[r²SCAN] Ba2CuZnO4 (P4/mmm), Al substituting for Cu, 1 in 4 (remark: doubtful): substitution energy = -4.37 eV
[AM05] Au2Ca4Sr, (001) thin film, thickness ≈ 8 Å, indices referred to the ordered cell: work function = 1.34 eV
[r2SCAN+SOC] PdZn3 (I4/mmm, no. 139), (100) slab, 7.4 Å thick film: work function = 4.42 eV
[r²SCAN] chalcopyrite CuAlSe2 (I-42d), Bi substituting for Al, 1 in 8: calculated widest gap near the Fermi level = 1.426 eV, calculated gap between filled and empty levels = 1.426 eV; vs observed: undoped CuAlSe2 (chalcopyrite, I-42d): band gap = 2.71 eV
[r²SCAN] ordered In0.5Ga0.5Sb (Pmn21, no. 31), (110) slab, 8.7 Å thick film: mean distance to the nearest neighbour = 2.723 Å, distance between the film's outermost nuclei = 7.486 Å, shortest distance between two atoms = 2.630 Å
[LDA] Mn5Si3-type Zr5Si3 (P63/mcm), Cu substituting for Si, 1 in 12 (remark: doubtful: it includes the strain energy of another functional's geometry): substitution energy = 2.38 eV
[r²SCAN] cubic BaSi2, neutral nitrogen in an interstitial position (N_i), 24-atom supercell: calculated widest gap near the Fermi level = 0.315 eV, calculated gap between filled and empty levels = 0.000 eV; vs observed: undoped BaSi2 (phase not stated): band gap = 1.3 eV (indirect, approximate)
[GGA-PBEsol] Cs2MnSe2 (Ibam, no. 72), neutral fluorine in an interstitial position (F_i), 30-atom supercell (remark: not the ground state): net spin moment of the cell = 29 μB, largest spin moment on one atom = 4.228 μB
[r²SCAN] double perovskite La2LiO6Ru, neutral lithium-on-lanthanum antisite defect (Li_La), 40-atom supercell (remark: not the ground state): mean outward shift of the defect site's first shell of neighbours = 0.051 Å, largest shift of a host atom = 0.211 Å
[HSE] AlTa (I41/amd, no. 141), (100) slab, 9.8 Å thick film: calculated band gap = 0.00 eV; vs observed: bulk AlTa (phase not stated): band gap = 0 eV (metallic, no gap)
[rVV10] Bi2F8Ni (C2/m, no. 12), freestanding sheet, 1-layer slab (remark: not the ground state): electron affinity = 6.22 eV
[r²SCAN] CaNRh (P4/mmm, no. 123), (110) slab, 10.1 Å thick film: work function = 3.46 eV
[SevenNet-l3i5 (machine-learned potential)] ordered Pb4Se1.5S1.5 (C2/m, no. 12): elastic Debye temperature = 108.5 K
[optB86b-vdW] Hf2PtV (P4/mmm, no. 123), (110) slab, 4.6 Å thick film: density of states within about 0.2 eV of the Fermi level = 1.244 states/eV per atom
[HSE] Ba2SnZn (Fm-3m, no. 225), calcium-for-barium substitution (Ca_Ba), 1/16 substitution (remark: doubtful): calculated widest gap near the Fermi level = 0.244 eV, calculated gap between filled and empty levels = 0.244 eV
[r²SCAN] La2InGa (P4/mmm), (110) surface, 8.0 Å film: mean distance to the nearest neighbour = 3.248 Å, distance between the film's outermost nuclei = 5.707 Å, shortest distance between two atoms = 3.166 Å